zinc-blende GaAs [F-43m], As on Ga's site next to Cu on Ga's site, charge 0 / r2SCAN (remark: such values missed their lab check, which had only other elements; one k-point can split like atoms by about 0.3 eV) / initial-state contribution to the Ga 2p XPS binding-energy shift from the pristine crystal, averaged over 2 atoms 3.4 Å from the defect centre: 0.00 eV / initial-state contribution to the Ga 2p XPS binding-energy shift from the pristine crystal, averaged over 2 atoms 3.5 Å from the defect centre: -0.03 eV / initial-state contribution to the Ga 2p XPS binding-energy shift from the pristine crystal, averaged over 2 atoms 5.3 Å from the defect centre: -0.24 eV / Ga 2p XPS binding energy shift from the pristine host (initial-state approximation, one atom 5.9 Å away from the defect center): -0.17 eV